Computed values

r2SCAN predicts that ordered Na0.5Li0.5BeAs (No. 164) has a theoretical minimum direct energy gap of 2.336 eV. HSEsol predicts that ordered BeSiP1.5Sb0.5 (No. 5) has a theoretical minimum direct energy gap of 1.383 eV. DD-PBE0 predicts that GaAlSb2 (Pmn21) has a theoretical minimum direct energy gap of 0.879 eV. r2SCAN predicts that Mg3BN3 (P4/mmm) has a theoretical minimum direct energy gap of 0.873 eV. HSE06 gives TaInSeCl4 (No. 5) a theoretical minimum direct energy gap of 2.566 eV. r2SCAN predicts that the tin lead oxide SnPb2O4 (No. 1) has a theoretical minimum direct energy gap of 2.443 eV. PBEsol predicts that ordered KNaSe0.5Te0.5 (No. 99) has a theoretical minimum direct energy gap of 1.869 eV. r2SCAN gives Cl3F (No. 36) a theoretical minimum direct energy gap of 3.147 eV.